Task: estimate the r2SCAN+rVV10 result for the reaction MoO2Cl* + H2 → MoHO2* + HCl on amorphous Ta2O5 with 4.7 OH nm⁻² after the reaction O-H* + MoO2Cl2 → O-MoO2Cl* + HCl (1.27 nm² supercell) (remark: one patch of a glass that a learned potential made; the precursor's own reaction is doubtful; the reference surface relaxed to a lower form; the slab has a lower form).
Answer: Mo-H distance of the bond formed in the reaction, in the product geometry 1.72 angstrom

Q: What does B2GP-PLYP-D3(BJ)//ωB97X-D3(BJ) give for the gas-phase ion-pair formation e⁻ + SiBr(NMe2) → Si(NMe2)⁺ + Br⁻ + e⁻ (remark: not checked against measurements)?
A: The thermodynamic threshold (T = 0 K) is 6.89 eV.